Calculated properties

cubic gallium arsenide, H interstitial neighboring Ga-site B (H(i)–B(Ga)), charge state -1; r2SCAN (remark: such values missed their lab check, which had only other elements; one k-point can split like atoms by about 0.3 eV); ΔE_B(Ga 2p) relative to the perfect crystal (initial state, mean of 3 atoms 3.2 Å from the defect centre) -0.33 eV; ΔE_B(Ga 2p) relative to the perfect crystal (initial state, mean of 4 atoms 4.1 Å from the defect centre) -0.11 eV; ΔE_B(Ga 2p) relative to the perfect crystal (initial state, mean of 3 atoms 4.9 Å from the defect centre) -0.45 eV
uncovered (0001) face of ruthenium, C atom (in C10H24N3W; bonded to 3 H and N; one of 2 alike) of reacted W(NtBu)2(NMe2)2 (split into C10H24N3W (on Ru) and C2H6N (on Ru)), at a coverage of 0.63/nm²; PBEsol ΔSCF on r²SCAN+rVV10 geometries (remark: not checked against measurements; other products may be lower); core-level C 1s binding-energy shift (relative to C bonded to 3 H and N in gaseous W(NtBu)2(NMe2)2, after adding the adsorbate-free surface's work function) -0.25 eV
amorphous AlF3, top Al atom (originally bonded to 5 F) carrying 2 I (the surface has 2 F fewer), in-plane supercell area: 1.39 nm2; r²SCAN+rVV10 (remark: one site of one small amorphous model); net Bader charge on the Al atom 2.49 e; summed ligand Bader charge -1.43 e; Δz(Al), outward positive 0.13 Å; shortest aluminum–surface bond length 1.82 Å; number of bonds still linking the Al atom to the surface 3
gas-phase dissociation HfCpMe2 → HfMe2 + Cp; ωB97M-V//ωB97X-D3(BJ) (remark: not checked against measurements; the spin-orbit correction may lower a closed shell slightly too much); 0 K bond dissociation energy 4.43 eV
transition state for the gas-phase addition reaction MoO2Br2 + HCHO → Mo(HCOO)(OH)Br2, triplet-state reaction, step 1 out of 2; ωB97X-D3(BJ); magnitude of the imaginary vibrational frequency 333 cm^-1; additional inter-reactant Mo–O bond distance 2.11 Å; Mayer bond order (MBO) of the additional Mo–O bond linking the reactants 0.48; additional inter-reactant O–C bond distance 2.00 Å; Mayer bond order (MBO) of the additional O–C bond linking the reactants 0.31; Hirshfeld charge of the first reactant fragment -0.13 e
Ti(NMe2)4 adsorbed on Ge(100)-(2×1), with one Cl on each dimer atom, coverage 0.78 per nm², intact; r²SCAN+rVV10 (remark: not checked against measurements; the gap nearly closes, so it's sensitive to the cell and method; at best metastable, as a reacted form is lower in r2SCAN+rVV10); ΔE_ads (negative means binding) -0.63 eV
the second intermediate in the aqueous cleavage of the Si-N bond of Si(NH2)2F-NH2 (a cluster model of silicon nitride) by HF2⁻, 3 further explicit waters, etchant at 1 mol/L, associative path; at this point: adduct; B3LYP-D4/C-PCM; Si–N(leaving group) distance 1.879 Å
amorphous InGaZnO4 of low density (5.24 g/cm³), O atom (bonded to 2 In and 1 Ga; 2.83 Å from the defect) at an O vacancy holding two H (charge +2; as one H on metal and a hydroxyl; the missing O was bonded to 1 In, 1 Ga and 1 Zn; nearest metals Ga at 1.6 Å, Zn at 2.0 Å, Zn at 3.0 Å, In at 3.0 Å and In at 3.6 Å); r2SCAN (remark: such values missed their lab check; a learned potential made the glass); C_Q(¹⁷O) 4.54 MHz; η (EFG) 0.38
uncovered (111) face of copper, C atom (bonded to 3 H and C; 2.9 Å above the adsorbate-free surface's top heavy atom) of intact adsorbed AlEt3, at a coverage of 1.14/nm²; r²SCAN on r²SCAN+rVV10 geometries; C Bader charge (ground state) -0.01 e; Bader atomic charge q(C) in the core-hole final state, hole charge counted -1.11 e; Bader electrons gained by the adsorbate upon core-hole creation (overestimates the charge transfer) 0.49
bare WC(0001), ending in W, reaction SiMe3(NMe2) → C5H14NSi* + H* (by C-H scission; SiMe3(NMe2) = (dimethylamino)trimethylsilane), 0.88 nm² cell; rev-vdW-DF2//r²SCAN+rVV10 (remark: not checked against measurements); energy of the adsorbed products relative to the separated reactants, with surface annealing -2.74 eV
gas-phase reaction CH3CH(CH3)CH(CH3)CH3 → CH3C(CH3)C(CH3)CH3 + H2; RPBE//PBE0-D3(BJ) (remark: not checked against measurements); reaction enthalpy Δ_rH at T = 298 K 82.6 kJ/mol
Si dangling bond with two C back-bonds and one N back-bond near the nitridated SiO2/4H-SiC(11-20) interface, 0.6 Å into the 4H-SiC from interface 1, total charge 0, reaction: Si-H + HCl → Si-Cl + H2; HSE06 (remark: one path at one site in one model; not checked against measurements); IS energy vs. isolated neutral passivated site + HCl(g) 1.60 eV; ΔE_TS relative to a lone neutral passivated DB and HCl gas 2.30 eV; ΔE of the final state (reference: passivated site alone at q = 0 and free HCl) 0.62 eV; reaction energy for infinitely separated reactants and products -0.38 eV
gas-phase dissociative ionization e⁻ + FeMe → Fe + CH3⁺ + 2 e⁻; ωB97M-V//ωB97X-D3(BJ) (remark: not checked against measurements); thermochemical threshold at 0 K 11.63 eV
atomic H coadsorbed with a pre-existing CH2CHCH2 adlayer (6.3 nm⁻²) on Si-terminated CoSi2(111), periodic surface cell of 1.12 square nanometres; optB88-vdW//rev-vdW-DF2 (remark: the same calculation in rev-vdW-DF2 missed its lab check on clean surfaces; the surface itself rearranges; the search may have missed a lower arrangement of the layer); formation energy relative to H2(g) -0.13 eV; change in adsorption energy relative to the clean surface (positive = weaker binding) 0.18 eV
gas-phase reaction Al(C2H5)2(acac) → Al(CH3C(O)CHC(CH2)O)(C2H5) + C2H6, acac: acetylacetonate; r²SCAN-D4//PBE0-D3(BJ) (remark: not checked against measurements); reaction enthalpy Δ_rH at T = 298 K 100.0 kJ/mol
TiCp adsorbed on Si-terminated TiSi(210) (axes b < c < a); optB88-vdW//rev-vdW-DF2 (remark: the same calculation in rev-vdW-DF2 missed its lab check); formation energy referenced to solid Ti and gas-phase CH4 and H2 4.19 eV
aqueous species Cu(NO3)(H2O)5⁺, octahedral, doublet, ligand bound by 1 O; ligand, in any protonation state: nitrate; B3LYP-D4/C-PCM with 12 explicit outer waters; average Cu–O(ligand) bond length 2.087 Å; ⟨r(Cu–OH2)⟩ 2.148 Å; H-bond count with outer waters (solute as donor) 9; number of HOH···solute hydrogen bonds from the outer waters 5
amorphous WO3, OH coverage 4.1 nm⁻² (native WOx model), tricarbonyl(trimethylenemethane)ruthenium adsorbed on a full inhibitor layer of acetic acid (bound by AcOH + OH* → C2H3O2* + H2O; 3.4 per nm²), 1.46 nm² periodic slab model; transition-state theory on rev-vdW-DF2//r²SCAN+rVV10 (remark: not checked against measurements; one patch of a glass that a learned potential made; with estimated vibrations); log10 of the molecular desorption rate constant in s⁻¹ at 150 °C 12.5
monoanion [Ag(S2O3)(H2O)]⁻ in water solution, linear, singlet, ligand bound by 1 S; ligand, in any protonation state: thiosulfate; ωB97M-V/SMD//B3LYP-D4 with 12 explicit outer waters; net IAO charge on the outer-sphere waters -0.16 e
wurtzite Al0.67Sc0.33N with Zn on 12.5% of the cation sites and compensating vacancies on 4.17% of the N sites, σ = 0, single SQS configuration, Al26Sc16Zn6N46; r²SCAN+rVV10 (remark: this method missed its lab check); electromechanical coupling coefficient k_t² 21.1 %
HfSi (hafnium monosilicide) (Pnma), (101) face, outer planes as cut: Hf/HfSi/Si/Si at depths of 0.0/1.1/1.5/2.3 Å, axes: 6.9 × 3.8 × 5.2 Å; rev-vdW-DF2 (remark: not checked against measurements); E_vac − E_F 3.5 eV
the reaction NiCl2* + SiH3* → NiCl* + SiH3Cl* on Ni-terminated δ-Ni2Si(100) (axes b < a < c); rev-vdW-DF2 (remark: this method puts whole depositions too far uphill); reaction energy with each species adsorbed separately 0.38 eV
decomposition of adsorbed Al(CH3)Cl2 to adsorbed AlCl2 and adsorbed CH3 on the Co(0001) surface; RPBE//rev-vdW-DF2 (remark: no saddle, as the path falls straight to the products; a reactant or product has no intact minimum); E_max of the proposed path vs. gas-phase reactant -0.03 eV
one F atom replacing one O atom in amorphous Ga-Zn oxide (Ga:Zn atomic ratio 5:1), site: O, original bond lengths: O–Ga 1.90 and 1.92 Å, O–Zn 2.01 and 2.12 Å; HISS (remark: a learned potential made the glass; not checked against measurements; one site in one model); V_O filling energy per ½F2 (charge 0 vacant, +1 occupied, ε_F at the CBM, negative if energy is released) -3.61 eV; V_O filling energy per ½F2 (charge +2 vacant, +1 occupied, ε_F at the CBM, negative if energy is released) -6.19 eV
AlI4 adsorbed on the (110) facet of Al3Ta with Al as the terminating layer; rev-vdW-DF2 (remark: a bond is so stretched that an adsorbate may be little more than its pieces; some starts fell apart, so it may be short-lived); d_min(Al–Ta), adsorbate Al to surface Ta 2.72 Å; shortest bond from adsorbate Al to surface Al 3.00 Å; d_min(I–Al), adsorbate I to surface Al 2.86 Å; d_Al–I of the adsorbed species 2.63 Å
gas-phase dissociative electron attachment e⁻ + Mg(NMe2)2 → Mg(NMe2) + NMe2⁻; B2GP-PLYP-D3(BJ)//ωB97X-D3(BJ) (remark: not checked against measurements); thermochemical threshold at 0 K 2.38 eV
CH3O on Rh(111), periodic surface cell of 1.01 square nanometres; rev-vdW-DF2 (remark: at best metastable in rev-vdW-DF2); adsorbate formation energy, averaged over all adsorbates at 11.9/nm², with respect to CH4(g), H2O(g) and H2(g) 1.81 eV
two-atom system of uncharged Kr and Zr in free space, spin treatment: unrestricted, state: lowest found; scalar-relativistic r²SCAN; N↑ − N↓ at 0.7 Å separation 0.00; N↑ − N↓ at 0.8 Å separation 0.00; N↑ − N↓ at 0.9 Å separation 0.00; N↑ − N↓ at 1 Å separation 0.00; N↑ − N↓ at 1.1 Å separation 0.00; N↑ − N↓ at 1.2 Å separation 2
HfZrO4 (HZO) (Pc), Zr-site La (LaZr), polar orthorhombic phase, Hf and Zr in alternate (001) planes, charge 0, spin 1/2, about C1 symmetry, nucleus: Zr with 7 O at 2.02 to 2.28 Å, 2.12 Å from the atom with the most spin; HSE06 (remark: a lower, rearranged state exists; the isotropic part lacks core polarization); ⁹¹Zr anisotropic hyperfine coupling constant b (A∥ = a + 2b) -0.81 MHz
amorphous In-Ga-Zn oxide (In:Ga:Zn = 2:1:3), O atom (bonded to 1 In, 1 Ga and 2 Zn; to 2 In and 2 Zn without the defect; 2.74 Å from the defect) at an O vacancy holding one H (charge +1; as H on metal; the missing O was bonded to 1 In and 2 Zn; nearest metals Zn at 2.0 Å, Zn at 2.2 Å, In at 2.5 Å, Zn at 3.0 Å and In at 3.1 Å); r2SCAN (remark: not checked against measurements; a learned potential made the glass; without the cell's charged background, about 0.2 eV higher per unit of positive charge; with the core hole its sign may differ); initial-state O 1s binding energy relative to the average for oxygen in the defect-free film -0.62 eV; initial-state O 1s core-level binding energy shift relative to the same atom in the defect-free structure 0.06 eV
hydrogen-passivated Si(100)-2×1 surface with one hydrogen atom on each dimer atom, etch step (*Si)2(*SiH)SiBr + H2O(g) → (*Si)2SiBr(OH) + *SiH2 (H2O breaking the Si-Si dimer bond), lateral cell size: 1.18 nm²; r²SCAN+rVV10; change in surface-normal dipole per cell at the TS vs. the pre-reaction surface (outward positive) 0.39 e Å; q_Hirshfeld(reacting O, TS) -0.15 e; q_Hirshfeld(reacting H, TS) 0.09 e; Δμ_z per cell (surface with adsorbed products − initial surface, z pointing out of the surface) 0.16 e Å
clean C54-TiSi2(001) surface, HfCl4 adsorbed on a full inhibitor layer of (dimethylamino)trimethylsilane (bound by SiMe3(NMe2) → SiC3H9* + C2H6N*; 1.3 per nm²), 1.57 nm² periodic slab model; r²SCAN+rVV10 (remark: it binds more strongly between the inhibitors; the slab has a lower form); minimum Cl(molecule)–Ti(surface) distance 2.72 Å; shortest distance from the molecule's Hf to an inhibitor's C 2.62 Å; height of the precursor Hf atom above the topmost heavy atom of the undisturbed layer 1.3 Å; Bader charge of the adsorbate -0.15 e